[r2SCAN+rVV10//rev-vdW-DF2] decomposition of surface-bound Ta(CH3O) to Ta* and CH3O* on Al-terminated Al3Ta (110) (remark: this method puts whole depositions too far uphill): reaction energy relative to isolated adsorbed species, without coadsorbate interactions = 0.80 eV
[transition-state theory on optB88-vdW//r2SCAN+rVV10] clean molybdenum (110) surface, reaction MoCp2H2 → MoH(C5H5)2* + H* (MoCp2H2 = bis(cyclopentadienyl)dihydridomolybdenum) at a full inhibitor layer of butanethiol (bound by BuSH → C4H9S* + ½ H2; 5.9 per nm²), 1.54 nm² supercell, gas pressure 10 Pa (remark: not checked against measurements; from a constrained structure, not a true saddle; the final products' energy is unknown; the inhibitors move aside, over an unknown barrier; the top may be a constrained point on the way into the layer; with estimated vibrations): log10 of the site-normalized net reaction rate in s⁻¹ at 150 °C, with competing channels neglected = -42.8, log10 of the site-normalized net reaction rate in s⁻¹ at 250 °C, with competing channels neglected = -34.9, log10 of the site-normalized net reaction rate in s⁻¹ at 350 °C, with competing channels neglected = -29.4
[transition-state theory on r2SCAN+rVV10 (no better than guessing on published processes)] clean Ru(0001) vs. amorphous SiO2 with 4.1 OH/nm², initial uptake of triisobutylaluminium with no inhibitor, precursor partial pressure 10 Pa (remark: this method missed its lab check on sticking probabilities; first steps on ideal surfaces, not a film's selectivity; one patch of a glass that a learned potential made; the slab has a lower form; this approach missed its lab check on selectivity; uptake on Ru(0001) may be too high): log10[uptake rate on Ru(0001) / uptake rate on SiO2] at 150 °C = 0.0, log10[uptake rate on Ru(0001) / uptake rate on SiO2] at 250 °C = 0.0, log10[uptake rate on Ru(0001) / uptake rate on SiO2] at 350 °C = 0.0
[ωB97M-V//ωB97X-D3(BJ)] gas-phase dissociative ionization e⁻ + InMe(nBu) → InMe + nBu⁺ (rearranged) + 2 e⁻ (remark: not checked against measurements): thermodynamic threshold (T = 0 K) = 7.88 eV
[B2GP-PLYP-D3(BJ)//ωB97X-D3(BJ)] gas-phase dissociation Sn(CH2Ph)Cl3 → SnCl3 + CH2Ph (remark: not checked against measurements; spin-contaminated): energy required to break the bond at T = 0 K = 2.59 eV
[r2SCAN+rVV10 on rescaled rev-vdW-DF2 geometries] F/W(110), lowest-energy site at a coverage of 1.8 F/nm² (remark: the same calculation in rev-vdW-DF2 missed its lab check on pure metals): adsorption energy (F taken from gaseous HF minus ½ H2, negative if exothermic) = -1.30 eV
[transition-state theory on r2SCAN+rVV10 (no better than guessing on published processes)] clean Mo(110) vs. a-Si3N4, σ(NH2) = 4.3 nm⁻², σ(NH) = 4.3 nm⁻², initial uptake of Mo(CO)6 after the inhibitor C6H6 (100 Pa; a layer with a one-molecule gap in each cell wherever it stays), precursor partial pressure 10 Pa (remark: this method missed its lab check on sticking probabilities; first steps on ideal surfaces, not a film's selectivity; one patch of a glass that a learned potential made; the slab has a lower form; this approach missed its lab check on selectivity; uptake on Mo(110) may be too high): log10[uptake rate on Mo(110) / uptake rate on Si3N4] at 150 °C = 11.8, log10[uptake rate on Mo(110) / uptake rate on Si3N4] at 250 °C = 10.3, log10[uptake rate on Mo(110) / uptake rate on Si3N4] at 350 °C = 9.3
[LAK on r2SCAN geometries] amorphous InGaZnO4, Zn atom (bonded to 4 O; 3.64 Å from the defect) at interstitial H (charge -1; as a hydroxyl; nearest metals In at 2.5 Å, Ga at 2.6 Å, Ga at 2.7 Å, In at 2.8 Å and Ga at 2.9 Å) (remark: such values missed their lab check; a learned potential made the glass; metals trap two of the electrons, and in HSE06 such forms are almost never as stable as charge +1): ⁶⁷Zn NQCC (C_Q) = -22.6 MHz
[scalar-relativistic LDA] isolated neutral Ti–Xe atom pair, lowest electronic state obtained, classical binary collision, repulsive part of the potential only, energy in the centre-of-mass frame (remark: not checked against measurements): cross section for momentum transfer at an energy of 100 eV = 4.88 Å², cross section for momentum transfer at an energy of 300 eV = 2.93 Å², cross section for momentum transfer at an energy of 1000 eV = 1.49 Å², cross section for momentum transfer at an energy of 3000 eV = 0.759 Å²
[a mean-field microkinetic model on optB88-vdW//rev-vdW-DF2 (worse than guessing on published processes)] Rh(CH2CHCH2)3/HCOOH thermal ALD process for Rh on Rh(111), doses: 10 Pa for 2 s then 100 Pa for 10 s, with 5 s purges (remark: this model missed its lab check; the model has no sink for the precursor's carbon, so any that stays limits growth; self-limited growth): net growth per cycle of rhodium at a deposition temperature of 400 °C = 1.3 atoms/nm²
[rev-vdW-DF2] Si-terminated PtSi(011) slab (axes b < a < c) carrying adsorbed SiFI: total net Bader charge summed over the adsorbate atoms = 0.21 e, adsorption-induced work function change at a coverage of one adsorbate per 1.58 nm² = 0.18 eV, maximum harmonic vibrational wavenumber of the adsorbate = 793 1/cm
[HSE06] amorphous indium gallium zinc oxide (In:Ga:Zn = 1:2:1 in atomic ratio) with interstitial oxygen, site where the defect of charge 0 relaxes into a peroxide species, one O with Ga and Zn neighbors at 1.97 and 2.06 Å, its partner with In neighbors at 2.15 and 2.16 Å (remark: a learned potential made the glass; not checked against measurements, and a related check on crystals missed; a single hole may be bound too weakly; one site in one model): charge-state transition level (0/−1) under the CBM = 0.10 eV, charge-state transition level (−1/−2) under the CBM = 1.53 eV, charge-state transition level (0/−1) referenced to the VBM = 2.64 eV, charge-state transition level (−1/−2) referenced to the VBM = 1.21 eV
[r2SCAN with a full core hole] amorphous 5:1:6 indium-gallium-zinc oxide, O atom (neighbours Zn at 1.94 Å (which has 4 O), Zn at 2.01 Å (5 O), Zn at 2.04 Å (4 O), In at 2.05 Å (4 O)), pristine structure from quench run 4, 1 eV line broadening, absolute energy scale set by the measured peak of ZnO (remark: not checked against measurements; a learned potential made the glass): X-ray absorption cross-section σ at O K-edge peak 1 of 3 = 1.22 Mb, maximum cross-section σ_max of O K-edge absorption peak 2 of 3 = 0.59 Mb, σ_peak (O K-edge XAS, peak 3 of 3) = 0.42 Mb
[r2SCAN+rVV10] layered hexagonal (held flat) Al0.83Sc0.17N with Gd on 8.33% of the cation sites, stress-free, one quasi-random Al36Sc8Gd4N48 cell: ECN of Al = 4.4, average bond length lav of Al = 1.970 Å, ECN of Gd = 4.9, average bond length lav of Gd = 2.240 Å, ECN of Sc = 4.8, average bond length lav of Sc = 2.106 Å
[HSE06 ΔSCF on r2SCAN+rVV10 geometries] hydroxylated monoclinic HfO2(-111), with 2.3 terminal OH and 2.3 bridging OH per nm², Hf atom (bonded to 4 I, and to O of the surface) of intact adsorbed HfI4, coverage 0.76 per nm² (remark: not checked against measurements; at best metastable, as a reacted form is lower; a bond of the surface opens; less sure for a transition metal in a compound): Hf 4f7/2 core-level shift with respect to Hf bound to 4 I atoms in gaseous HfI4 = -1.17 eV
[harmonic transition-state theory on RPBE//rev-vdW-DF2] the reaction HCl* → Cl* + H* on Si-terminated ZrSi2(021) (axes c < a < b) (remark: the saddle is mainly another motion than the bond's breaking): log10 of the reverse rate constant in s⁻¹ at 300 °C, per site at unit coverages = -2.2, log10 of the reactive sticking coefficient at 300 °C = -3.5
[transition-state theory on ωB97M-V//r2SCAN+rVV10] low-cristobalite SiO2(101) carrying 4.9 single (non-geminal) silanols per nm², MoO2Cl2 adsorbed on a full inhibitor layer of (dimethylamino)trimethylsilane (bound by SiMe3(NMe2) + H* → SiC3H9* + C2H7N; 2.5 per nm²), 1.63 nm² supercell, gas pressure 10 Pa (remark: not checked against measurements; with estimated vibrations): log10(equilibrium coverage) of the molecularly adsorbed species at 400 °C, as a fraction of sites and with reactions neglected = -10.2
[r2SCAN] interstitial H in amorphous In-Ga-Zn oxide (In:Ga:Zn = 1:1:2) (remark: a learned potential made the glass; not checked against measurements; in r2SCAN it would probably ionise first at some sites): standard deviation of the easiest single hop's barrier height over sites, for H hopping from metal to metal in charge state -1 = 0.31 eV
[r2SCAN+rVV10] clean ruthenium (0001) surface, inhibitor layer of butanal (bound by butanal → C4H7O* + ½ H2), 1.57 nm² periodic slab, molecular surface concentration 0.6 nm⁻²: vacuum level relative to the Fermi level, E_vac − EF = 4.63 eV
[HSE06 on r2SCAN+rVV10 geometries] titanium-doped HfO2, antipolar orthorhombic phase (Pbca), dopant concentration 18.8% of cation sites, stress-free, Hf26Ti6O64 SQS supercell, one configuration (remark: not checked against measurements): relative energy with respect to the ferroelectric Pca2_1 phase = 0.2 meV per formula unit
[rev-vdW-DF2] CH3CC adsorbed on Si-terminated NiSi2(111): nearest-neighbour C_ads–Si_surf distance = 1.84 Å, nearest-neighbour C_ads–Ni_surf distance = 2.02 Å, length of the longest C-C bond within the adsorbed species = 1.49 Å, adsorbate C–H bond length = 1.10 Å
[harmonic transition-state theory on r2SCAN+rVV10//rev-vdW-DF2] CpH(ads) → Cp(ads) + H(ads) on Si-terminated CoSi2(111) (remark: the same calculation in rev-vdW-DF2 missed its lab check on barriers): lg(k_fwd/s⁻¹) at 200 °C = 4.0, lg(k_fwd/s⁻¹) at 300 °C = 5.9, lg(k_fwd/s⁻¹) at 400 °C = 7.3, log10 of the reverse rate constant in s⁻¹ at 300 °C, per site at unit coverages = 4.1, log10 of the reactive sticking coefficient at 300 °C = -1.0
[r2SCAN] scandium impurity at the CSL Σ3 (111)[1-10] symmetric tilt boundary in face-centred cubic copper, one segregated atom for every 0.66 nm² of boundary (remark: this method missed its lab check): solute segregation energy to the lowest-energy site from a substitutional site in bulk Cu (negative if bound) = 0.05 eV
[B2GP-PLYP-D3(BJ)//ωB97X-D3(BJ)] Zr(O)H⁻ + H dissociation channel of electron attachment to an isolated Zr(O)H2 molecule (remark: not checked against measurements): thermodynamic threshold (T = 0 K) = 1.73 eV